methyl-terminated amorphous SiO2 with residual OH (2.8 Si-CH3 and 1.4 OH per nm²), a model of SiOCH, reaction C5H9O2* + H2 → tBuCOOH + H* at a full inhibitor layer of pivalic acid (bound by tBuCOOH + OH* → C5H9O2* + H2O; 0.7 per nm²), slab cell with a surface area of 1.45 nm²
functional: r²SCAN+rVV10
remark: one patch of a glass that a learned potential made; the slab may have a lower form
length of the new H-Si bond in the product: 1.47 Å

gas-phase cleavage of the parent ion ZrBr2⁺ into the fragment ion ZrBr⁺ and atomic Br
functional: ωB97M-V//ωB97X-D3(BJ)
remark: not checked against measurements
dissociation energy at 0 K: 3.96 eV

amorphous-phase InGaZnO4, O atom (bonded to 1 In, 1 Ga and 1 Zn; 2.74 Å from the defect) at an O vacancy holding one H (charge -1; as H on metal; the missing O was bonded to 1 In, 1 Ga and 1 Zn; nearest metals In at 1.9 Å, Ga at 2.1 Å, Zn at 2.1 Å, Ga at 2.8 Å and Ga at 3.2 Å)
functional: HSE06 on r²SCAN geometries
remark: such values missed their lab check; a learned potential made the glass; it may ionize in a larger cell; metals trap two of the electrons, and in HSE06 such forms are almost never as stable as charge +1
quadrupole coupling C_Q of ¹⁷O: 4.59 MHz

perovskite SrTiO3 with 1 Sc for Ti and 1 Nb for Ti in 4 formula units, lowest arrangement found, stress-free, space group P1, pseudocubic axes a ≤ b ≤ c, single domain at 0 K and fixed strain
functional: DFT (PBEsol)
remark: the same calculation in r2SCAN+rVV10 missed its lab check; functionals disagree on how polar it is; the cell is polar, so this may be a frozen ferroelectric's response; omits the quantum motion that keeps real SrTiO3 non-polar
lowest principal static permittivity: 71.4
middle principal static permittivity: 97.5
highest principal static permittivity: 152

diamond cubic Si (Fd-3m), interstitial C next to interstitial N, charge 0, Cs symmetry, local vibrational mode: the 4th highest of 6, shared by the defect's N and C
functional: r2SCAN meta-GGA
harmonic wavenumber: 731 cm-1
harmonic wavenumber (¹⁵N in place of ¹⁴N at the defect's N): 718 cm-1
harmonic wavenumber (¹³C in place of ¹²C at the defect's C): 716 cm-1

wurtzite beryllium oxide (P6_3mc), interstitial Cl atom, chemical potentials referenced to the elemental phases
functional: r²SCAN with HSE06 band edges
remark: a lower state may be missing; the guest may have taken a host atom's site; not checked against measurements
formation energy with Fermi level in mid gap: 9.84 eV
most stable charge with Fermi level in mid gap: 1 e

the gas-phase ion-pair formation e⁻ + MoH2Cl3 → MoHCl3⁺ + H⁻ + e⁻
functional: CCSD(T)//ωB97X-D3(BJ)
remark: not checked against measurements
thermochemical threshold energy at 0 K: 10.08 eV

wurtzite AlN doped with 16.7% B on the cation sites, with the dopants aligned in continuous columns along the c axis, Al40B8N48 cell at zero stress, most favorable ferroelectric switching path found without constraints in 48 formula units
functional: DFT-LDA
remark: not checked against measurements
switching barrier: 91.2 meV per formula unit